Simulation summary

Calculations on a film with its surfaces parallel to the (001) planes of RhPt2 (thickness ≈ 12 Å, Pd substituted for the outermost Pt) with DFT (PBEsol) yield a work function φ of 5.20 eV. Calculations on W6Ag (10-10) [R-3, no. 148] (film thickness 3.4 Å) with optB88-vdW yield a work function φ of 4.85 eV. With r2SCAN meta-GGA, we obtain for Ga substituting for Pb (next to 1 S and 5 Te) in Pb6STe5 [P-1] (1 in 12) a unit cell dimension a of 4.513 Å, a b of 7.941 Å, a unit-cell edge length c of 11.95 Å, an average bond length at the dopant site (6 nearest neighbors) of 3.147 Å and a relative change in volume per atom of -0.726 %. Calculations on a two-dimensional crystal of YSiTe3 [P-31m, no. 162] (1 ML) with r2SCAN+D3(BJ) yield a directionally averaged hole effective mass (harmonic mean) of 0.261 m0. Calculations on Co7Al11Ge [P-1, no. 2] (far configuration) with DFT (PBEsol) yield an average DOS within approximately ±0.4 eV of the Fermi level of 0.512 states/eV per atom and a pair association energy (negative favors association) of 0.029 eV. With HSE06 hybrid DFT, we obtain for In at the Sr position in SrCu2O3 [Cmmm, no. 65] (substituted fraction x = 1/6) (remark: doubtful: this method may have relaxed the cell to another structure than the given one) an average DOS within approximately ±0.4 eV of the Fermi level of 0.243 states/eV per atom. Calculations on ZrPd2In (110) [P4/mmm, no. 123] (film thickness 9.6 Å) with DFT-LDA yield an average DOS within approximately ±0.2 eV of the Fermi level of 0.691 states/eV per atom. Calculations on I at the Te position (site 1 of 2) in Sn5Te6 [C2/m, no. 12] (substituted fraction x = 1/18) with MACE-MPA-0 (machine-learned potential) yield a substitutional energy of -0.67 eV.